Calculated properties

A (100)-oriented surface of Ga₅Ge (space group Cmmm, orthorhombic) (11.7 Å thick layer) was studied in GGA-PBEsol, where its surface energy γ equals 0.53 J/m^2.
Within DFT-LDA, a (112̄0)-oriented surface of InVSe₂ (space group P6̄m2, hexagonal) (8.2 Å thick layer) (remark: doubtful: it includes the strain energy of another functional's geometry) is found to have a surface energy γ of 1.05 J/m^2.
Within r²SCAN, a (010)-oriented surface of IrCo₂Cu₂Al₅ (space group C2/m, monoclinic) (4.0 Å thick layer) is found to have a surface energy γ of 1.80 J/m^2.
Within HISS, the (110) surface of TiNbMnRu (space group F-43m) (8.6 Å film) (remark: doubtful: it includes the strain energy of another functional's geometry) is found to have a surface energy γ of 3.36 J/m^2.
A (110)-oriented surface of LiTaCoAl (space group F4̄3m, cubic) (8.3 Å thick layer) was studied in HSE (remark: doubtful: it includes the strain energy of another functional's geometry), where its surface energy γ equals 2.40 J/m^2.
Within SOGGA, a (311)-oriented surface of L1₂-ordered Pt₃Ag (4.8 Å thick layer) (remark: doubtful: it includes the strain energy of another functional's geometry) is found to have a surface energy γ of 2.08 J/m^2.
A (112̄0)-oriented surface of VMo₂C₂ (space group R3̄m, rhombohedral) (5.9 Å thick layer) was studied in HSE (remark: doubtful: it includes the strain energy of another functional's geometry), where its surface energy γ equals 3.14 J/m^2.
Within r²SCAN, the (11-20) surface of Mn4NiAuN2 (space group P-6m2) (7.0 Å film) (remark: doubtful) is found to have a surface energy γ of 1.45 J/m^2.